Computed values

Calculations on SrZr0.25Sn0.75O3/Ba0.5Pb0.5ZrO3 on Ba0.5Pb0.5ZrO3(001) with a dielectric-dependent hybrid + spin-orbit coupling yield a hole barrier from the first layer into the second of -0.979 eV, a theoretical first layer's gap of 4.928 eV and a theoretical second layer's gap of 4.388 eV.
With r2SCAN with hybrid band edges, we obtain for a-Hf₀.₉Mg₀.₁O₁.₆₃N₀.₁₈/4H-SiC (remark: a learned potential made the glass) a hole barrier of 1.627 eV.
Calculations on amorphous Ge0.8Si0.2O1.22N0.52 on monolayer MoS2 with r²SCAN (remark: a learned potential made the glass; this method failed its lab check) yield an insulator density of 3.748 g/cm³ and an insulator's optical permittivity of 3.080.
With dielectric-dependent PBE0, we obtain for amorphous Al0.6La0.4O1.5 on Ge (remark: a learned potential made the glass; this method failed its lab check) a theoretical insulator gap of 6.326 eV.
With r2SCAN+rVV10, we obtain for the MgAu(110)/KNbO₃(010) interface a shortest distance across of 1.94 Å and an interface dipole of 0.10 eV.
With r2SCAN with HSE06 band edges, we obtain for a NiSb contact on AlGaN₂(000-1) (remark: this method failed its lab check) an electron barrier of 1.91 eV and a hole barrier of 2.28 eV.
Calculations on BaSn0.25Ti0.75O3/SrSn0.75Ti0.25O3 on BaSn0.25Ti0.75O3(001) with a dielectric-dependent hybrid + spin-orbit coupling (remark: this method failed a lab check: barrier for electrons) yield an electron barrier from the first layer into the second of 1.256 eV.
Calculations on the TiO2-terminated cubic perovskite-structured SrTiO₃(001)–Ni(111) interface with r2SCAN+rVV10 yield a spacing of 2.07 Å.
With r2SCAN+rVV10, we obtain for the Al(110)/YScO₃(001) interface a shortest distance across of 1.78 Å and an interface dipole of 0.83 eV.
Calculations on boron impurity on the Si site at the Si(001)/SiO₂ interface, structural model including a dimer (1.69×10¹⁴/cm²) with r²SCAN (remark: energies inside the insulator are largely the cost of charging the slab; an idealized interface; this method failed its lab check) yield an energy relative to the main interface site (in place of Si, in the interior of Si) of 0.21 eV, an energy relative to the main interface site (in place of Si, in the sixth atomic layer of Si) of 0.22 eV, an energy relative to the main interface site (in place of Si, in the third atomic layer of Si) of 0.29 eV, an energy relative to the main interface site (in place of Si, in the second atomic layer of Si) of 0.00 eV, an energy relative to the main interface site (in place of Si, in the first atomic layer of Si) of 0.59 eV and an energy relative to the main interface site (in place of Si, in the interior of SiO2) of 2.96 eV.
Calculations on the wolframite-structured InTaO₄(010)–In(101) interface with r2SCAN+rVV10 (remark: this method failed a lab check: a work of adhesion's change between two substrates) yield a work of separation of 0.80 J/m², a work of adhesion (at most twice the metal's surface energy) of 0.80 J/m² and a contact angle of 57 degrees.
With r²SCAN, we obtain for interfacial silicon impurity on germanium lattice sites, NiGe(001) on Ge(001) (1.03×10¹⁴/cm²) (remark: the Fermi level reaches a band edge; an idealized interface; this method failed its lab check) a shift of the electron barrier (doped less clean) of 0.00 eV.
With r2SCAN+rVV10, we obtain for the Ti-terminated 211 MAX-structured Ti₂AlN(0001)–Nb(110) interface (remark: this method failed its lab check) a work of separation of 4.77 J/m², a work of adhesion (at most twice the metal's surface energy) of 4.77 J/m² and a contact angle of 22 degrees.
With r2SCAN+rVV10, we obtain for the Nb₃B₄(001)/Hf₃Si₂(100) interface a work of separation of 4.29 J/m², a shortest distance across of 2.58 Å and a contact potential of 0.74 eV.
With r2SCAN+rVV10 with HSE06 band edges, we obtain for Cu₂HgGeS₄(110) covered by Sb(0001) (remark: this method failed a lab check: a barrier's change between two metals on one substrate) an electron barrier of 0.56 eV and a hole barrier of 0.52 eV.
Calculations on the HfO₂(101) (tetragonal zirconia type)–Os(0001) interface with r2SCAN+rVV10 yield a spacing of 2.07 Å.